The initial uptake of tricarbonyl(1,3-cyclohexadiene)ruthenium with no inhibitor on Si(100)-(2×1), with one H on each dimer atom versus amorphous SiO2 with 4.1 OH per nm² (precursor at 10 Pa) was studied in transition-state theory on HSE06-D3(BJ)//r2SCAN+rVV10 (no better than guessing on published processes) (remark: r2SCAN+rVV10 missed its lab check on sticking probabilities; first steps on ideal surfaces, not a film's selectivity; one patch of a glass that a learned potential made; the limits are for a further step that takes 1 s or no time; the slab has a lower form; this approach missed its lab check on selectivity; uptake on SiO2 may be too low), where its lower bound on log10 of the uptake rate on hydrogen-terminated silicon relative to SiO2 at 150 °C equals -8.8, its lower bound on log10 of the uptake rate on hydrogen-terminated silicon relative to SiO2 at 250 °C equals -9.1, its lower bound on log10 of the uptake rate on hydrogen-terminated silicon relative to SiO2 at 350 °C equals -7.7, its upper limit at 150 °C of log10(uptake rate on H-terminated Si / uptake rate on SiO2) equals 0.5, its upper limit at 250 °C of log10(uptake rate on H-terminated Si / uptake rate on SiO2) equals 1.7 and its upper limit at 350 °C of log10(uptake rate on H-terminated Si / uptake rate on SiO2) equals 1.5.